Formula; Case; Method; Remark; Result
amorphous Ga-Zn-O with Ga:Zn = 5:1; "Ga atom (with a share of the trapped electrons; neighbours O at 1.85, 1.97 and 2.01 Å; nearest metal Ga at 2.51 Å; 1.44 Å from the defect) at an O vacancy (charge 0; the missing O was bonded to 3 Ga; nearest metals Ga at 1.3 Å, Ga at 1.4 Å, Ga at 3.0 Å, Ga at 3.2 Å and Ga at 3.5 Å)"; r²SCAN; "such values missed their lab check; a learned potential made the glass; includes a lasting rearrangement of the glass"; "quadrupole coupling C_Q of ⁷¹Ga 26.7 MHz; field-gradient asymmetry η 0.81"
amorphous In-Ga-O with In:Ga = 1:5; Ga atom (bonded to 4 O at 1.80 to 1.88 Å) (the lower in coupling of 2 such), quenched sample no. 7, free of defects; HSE06 on r2SCAN geometries; "such values missed their lab check; a learned potential made the glass"; quadrupole coupling C_Q of ⁷¹Ga -21.0 MHz
a-InGaZnO (In:Ga:Zn = 2:3:1); Ga atom (bonded to 4 O at 1.81 to 1.90 Å), quenched sample no. 7, free of defects; r²SCAN; "such values missed their lab check; a learned potential made the glass"; "quadrupole coupling C_Q of ⁷¹Ga -20.6 MHz; field-gradient asymmetry η 0.73"
amorphous Ga-Zn oxide (Ga:Zn = 2:1); "Ga atom (bonded to 5 O; 3.88 Å from the defect) at an O vacancy holding one H (charge +1; as H on metal; the missing O was bonded to 2 Ga and 1 Zn; nearest metals Ga at 1.7 Å, Zn at 1.8 Å, Ga at 3.0 Å, Zn at 3.3 Å and Ga at 3.5 Å)"; r²SCAN; "such values missed their lab check; a learned potential made the glass"; "quadrupole coupling C_Q of ⁷¹Ga -8.3 MHz; field-gradient asymmetry η 0.64"
amorphous Ga2O3 (a-Ga2O3); "Ga atom (bonded to 5 O; to 4 O without the defect; 2.59 Å from the defect) at interstitial H (charge -1; as a hydroxyl; nearest metals Ga at 2.4 Å, Ga at 2.6 Å, Ga at 2.6 Å, Ga at 2.7 Å and Ga at 2.8 Å)"; HSE06 on r2SCAN geometries; "such values missed their lab check; a learned potential made the glass; metals trap two of the electrons; includes a lasting rearrangement of the glass"; quadrupole coupling C_Q of ⁷¹Ga 17.5 MHz
amorphous In-Ga oxide (In:Ga = 1:2); "Ga atom (bonded to 5 O; 3.70 Å from the defect) at an O vacancy holding one H (charge -1; as H on metal; the missing O was bonded to 1 In and 3 Ga; nearest metals Ga at 1.4 Å, Ga at 2.0 Å, Ga at 2.3 Å, In at 3.1 Å and Ga at 3.3 Å)"; HSE06 on r2SCAN geometries; "such values missed their lab check; a learned potential made the glass; metals trap two of the electrons, and in HSE06 such forms are almost never as stable as charge +1"; quadrupole coupling C_Q of ⁷¹Ga 16.5 MHz
amorphous Ga-Zn-O with Ga:Zn = 1:1; Ga atom (bonded to 5 O at 1.90 to 2.09 Å), quenched sample no. 7, free of defects; HSE06 on r2SCAN geometries; "such values missed their lab check; a learned potential made the glass"; quadrupole coupling C_Q of ⁷¹Ga -19.2 MHz
a-InGaZnO (In:Ga:Zn = 1:4:1); "Ga atom (bonded to 4 O; to 5 O without the defect; 2.05 Å from the defect) at an O vacancy (charge +2; the missing O was bonded to 2 Ga and 1 Zn; nearest metals Ga at 2.0 Å, Ga at 2.3 Å, Ga at 2.6 Å, Zn at 2.7 Å and In at 3.4 Å)"; LAK on r2SCAN geometries; "such values missed their lab check; a learned potential made the glass; includes a lasting rearrangement of the glass"; quadrupole coupling C_Q of ⁷¹Ga 25.0 MHz
amorphous In-Ga-O with In:Ga = 1:1; Ga atom (bonded to 4 O at 1.85 to 1.89 Å), quenched sample no. 7, free of defects; r²SCAN; "such values missed their lab check; a learned potential made the glass"; "quadrupole coupling C_Q of ⁷¹Ga -10.4 MHz; field-gradient asymmetry η 0.85"